When intermetallic Hf2RuAu6 [C2/m] is calculated with PET-OMat-S (machine-learned potential), the volume is 17.9 Å³ per atom. We ran DFT-HSE06 on Na2SnBr4 (sodium tin bromide) [Cmmm] and found that its computed widest gap near the Fermi level is 3.375 eV and its computed gap between filled and empty levels is 3.375 eV.